First-principles data

PET-MAD-S 1.6 (machine-learned potential) predicts that 4H-ZnS (space group P63mc) has a lowest optical phonon frequency at Γ (imaginary shown as negative) of 55.41 cm^-1.
PBE predicts that CaZn2P2 (space group P-3m1) (on the lattice of CaZn2As2) has a lowest optical phonon frequency at Γ (imaginary shown as negative) of 88.65 cm^-1.
PBEsol predicts that a 2D form of molybdenum sulfide (MoS2) has a lowest optical phonon frequency at Γ (imaginary shown as negative) of 286.1 cm^-1.
MACE-MPA-0 (machine-learned potential) predicts that palladium nickel germanide (PdNiGe2) (space group #99) has a lowest optical phonon frequency at Γ (imaginary shown as negative) of 77.85 cm^-1.
r2SCAN predicts that indium copper oxide (InCu3O2) (space group #166) has a lowest optical phonon frequency at Γ (imaginary shown as negative) of 61.96 cm^-1.
MACE-MPA-0 (machine-learned potential) gives sodium lithium copper oxide (NaLi2CuO2) (space group #107) a lowest optical phonon frequency at Γ (imaginary shown as negative) of 148.8 cm^-1.
PBEsol gives SiGe3C4 (space group P-43m) a lowest optical phonon frequency at Γ (imaginary shown as negative) of 212.0 cm^-1, a direction-averaged optical dielectric constant of 7.788, a long-wavelength refractive index n_∞ averaged over polarisation directions of 2.791 and a birefringence Δn (n_e − n_o) of 0.000.
PBE predicts that lithium indium sulfide (LiInS2) (space group #33) ([100], [010] shear strain component = +2.25%) has a lowest optical phonon frequency at Γ (imaginary shown as negative) of 55.50 cm^-1.